Simulation summary

With revTPSS, we obtain for the (010) surface of Al2GaPAs2 [Imm2] (thickness t = 5.9 Å) an E_vac − E_VBM of 5.42 eV.